r²SCAN, from the optical spectrum run on AuSb [Fm-3m], wavelength: 633, thickness: 10 finished: plasma frequency of the conduction electrons = 9.93 eV
BSE on r²SCAN run on Li2SrPbO4 [I-42m] finished: O K-edge XLD = 0.59 Mb, BSE core-exciton binding energy of the first O K-edge peak = 1.4 eV
HSEsol run on low-temperature argyrodite Cu8GeS6 finished: theoretical band gap = 1.82 eV
r2SCAN meta-GGA run on YBC [C2/m], (401) surface plane finished: electron work function = 3.47 eV
r²SCAN+rVV10 run on Zn2SnGeP4 [I-4] finished: magnetic moment = 0.00 μ_B/atom
r²SCAN with the gap of HSE06, with independent particles run on In2V2O7 [C2/m] finished: optical constant k of the film at 193 nm = 1.12, n (film, λ = 193 nm) = 2.55
derived from AMSET without the carriers' screening of phonons (r²SCAN's bands fitted to HSE06's, with spin-orbit coupling), and from the phonons' Boltzmann equation (r²SCAN) run on stannite-type Cu2HgGeS4 finished: maximum n-type thermoelectric figure of merit at 600 K (κL scaled from 300 K) = 0.323
r²SCAN+rVV10 run on BiSe2 [C2/m] finished: theoretical band gap = 0.94 eV